ordered In0.5Al0.5N [P3m1, trigonal]; r²SCAN; hole mass (harmonic mean over directions): 0.583 m_e; shear modulus (Hill average): 78.57 GPa; Young's modulus (Hill average): 203.9 GPa; elastic constant C11: 274.4 GPa; elastic constant C12: 111.3 GPa
ordered SrHf0.5Ti0.5O3 [P4/mmm, tetragonal]; GGA-PBEsol (remark: doubtful); hole mass (harmonic mean over directions): 1.205 m_e
LiZnP [F-43m, cubic], uniaxial strain ∥ [110]: +0.75%; GGA-PBE; hole mass (harmonic mean over directions): 0.219 m_e; energy relative to the unstrained cell: 0.293 meV/atom; uniaxial stress, positive in tension: 0.915 GPa
HfZrO4 [Pban]; GGA-PBE (remark: doubtful); hole mass (harmonic mean over directions): 1.823 m_e
SnS2 [I-42d]; revPBE; hole mass (harmonic mean over directions): 0.509 m_e
ordered PbS0.75Se0.125Te0.125 [R-3m, rhombohedral], uniaxial strain ∥ [0001]: -1.5%, transverse dimensions constant; GGA-PBE; hole mass (harmonic mean over directions): 0.139 m_e; energy relative to the unstrained cell: 1.573 meV/atom; uniaxial stress, positive in tension: -1.132 GPa
Ga6P3As2Sb [P1, triclinic]; PBEsol+D3; hole mass (harmonic mean over directions): 0.147 m_e
ScAlBN3 [P3m1, trigonal]; r²SCAN+rVV10 (remark: doubtful); hole mass (harmonic mean over directions): 0.693 m_e
tetragonal K2SnCl6 [P4/mnc], +3% uniaxial strain along [001], other dimensions held; rSCAN (remark: doubtful); hole mass (harmonic mean over directions): 2.495 m_e
PbCdSe2 [Cm], on the lattice of PbCdS2; GGA-PBEsol; hole mass (harmonic mean over directions): 0.639 m_e
PbBi2ZrO6 [Pmm2, orthorhombic]; GGA-PBEsol (remark: doubtful); hole mass (harmonic mean over directions): 1.156 m_e
cubic CsSnBr3 [Pm-3m]; r²SCAN; hole mass (harmonic mean over directions): 0.064 m_e
GaAlSe3 [Cm]; PBE+D3; hole mass (harmonic mean over directions): 0.742 m_e
alpha-Si3N4 [P31c], +1.6% biaxial strain in the (10-10) plane; GFN1-xTB (tight binding) (remark: doubtful); hole mass (harmonic mean over directions): 3.428 m_e
ordered ZnS0.5Te0.5 [R3m, rhombohedral]; GLLB-SC; hole mass (harmonic mean over directions): 0.253 m_e
KLiTe [P4/nmm, tetragonal], (001)-plane biaxial strain: -1.5%; GGA-PBEsol (remark: doubtful); hole mass (harmonic mean over directions): 0.600 m_e
W3MoS8 [Imm2], -2% uniaxial strain along [100]; GFN1-xTB (tight binding); hole mass (harmonic mean over directions): 1.044 m_e
GeSi5C6 [P3m1], on the lattice of SnSi5C6; GGA-PBEsol; hole mass (harmonic mean over directions): 0.580 m_e
ordered Cd0.5Zn0.5S [P3m1, trigonal], uniaxial strain ∥ [11-20]: +3%; GGA-PBEsol; hole mass (harmonic mean over directions): 0.364 m_e
InSc2AlN4 [P-4m2], +1.5% biaxial strain in the (001) plane; LDA (remark: doubtful); hole mass (harmonic mean over directions): 9.335 m_e
ordered W0.5Mo0.5O3 [Cmm2, orthorhombic], uniaxial strain ∥ [100]: +2%, transverse dimensions constant; vdW-DF-C09 (remark: doubtful); hole mass (harmonic mean over directions): 1.870 m_e
ordered Ba0.5Sr0.5ZrO3 [Imm2, orthorhombic], (010)-plane biaxial strain: -2%; GGA-PBEsol (remark: doubtful); hole mass (harmonic mean over directions): 2.299 m_e
Y2O2Te [I4/mmm, tetragonal]; r²SCAN; hole mass (harmonic mean over directions): 0.437 m_e
GaAlN2 [Pmn21], +3% biaxial strain in the (100) plane, other dimensions held; GLLB-SC; hole mass (harmonic mean over directions): 0.639 m_e